- RbRu$_{3}$O$_{6}$ (Cmcm): r2SCAN+rVV10 average volume per atom 15.4 Å³/atom